formula, symmetry, system, theory, remark, result
Ir(CH₂CHCH₂)(CO)₃* → Ir(CH₂CHCH₂)(CO)₂* + CO* on Al/Ir-terminated IrAl(110), -, -, r2SCAN+rVV10//rev-vdW-DF2, this method puts whole depositions too far uphill, "surface reaction energy ΔE, each adsorbate in its own cell -1.01 eV"
gas-phase dissociative electron attachment e⁻ + CuCl(SMe2) → CuCl⁻ + Me2S, -, -, ωB97M-V//ωB97X-D3(BJ), not checked against measurements, "E_th (thermochemical, 0 K) 0.42 eV"
C, Fd-3m, "interstitial C next to interstitial C, charge -1, spin 1/2, about C1 symmetry, nucleus: C with 4 C at 1.50 to 1.55 Å, 2.54 Å from the atom with the most spin", PBEsol on HSE06 geometries, -, A_iso(¹³C) 28.3 MHz; ¹³C anisotropic hyperfine parameter b (A∥ = a + 2b) 2.24 MHz; integrated spin magnetization in the atom's Voronoi volume 0.022 electrons
single Cu adatom on Mo(110) with Ni in a quarter of its top layer, -, -, RPBE, the same calculation in r2SCAN+rVV10 missed its lab check on metal adatoms; the added element's arrangement is assumed, energy change on adsorbing an isolated atom on the surface (negative if bound) -3.023 eV
gaseous Mo(CO)5(NMe3), -, -, ωB97M-V//PBE0-D3(BJ), -, ground-state 2S+1 1
pristine (1̄11) facet of m-HfO₂, -, "C atom (bonded to 3 H and C; one of 2 alike) of intact adsorbed Ru(EtCp)2, adsorbed at a surface density of 0.76 × 10¹⁴ per cm²", PBEsol ΔSCF on r2SCAN+rVV10 geometries, "its lab check passed, but had no case like this", "C 1s binding energy (referenced to the vacuum level of the adsorbate-free surface, calibrated to one measured line) 290.28 eV"
bare W(110), -, "ordered monolayer of the sulfonic acid C12H26O3S (R-SO3H → RSO3* + ½ H2, R = dodecyl), 4.04 molecules per nm², 2 per cell", optB88-vdW on rev-vdW-DF2 geometries, not checked against measurements, energy of reaction per attached molecule starting from the unfunctionalised substrate and the gas (negative if downhill) -3.84 eV
amorphous SiO₂ with 4.1×10¹⁴ OH/cm², -, "reaction O-H* + HfCl4 → O-HfCl3* + HCl at a full inhibitor layer of methanesulfonic acid (bound by MeSO3H + OH* → CH3SO3* + H2O; 3.4 per nm²), in-plane cell area 1.45 nm²", HSE06-D3(BJ)//r2SCAN+rVV10, not checked against measurements; one patch of a glass that a learned potential made; the slab has a lower form, "saddle-point energy relative to the isolated reactants 0.49 eV; activation barrier relative to the adsorbed state 1.88 eV; transition-state energy difference between the inhibited and uninhibited surfaces (inhibited − uninhibited, each at its best site) 1.23 eV; reaction energy from the separated reactants to the adsorbed products 0.41 eV; energy of the separated products relative to the separated reactants -0.20 eV"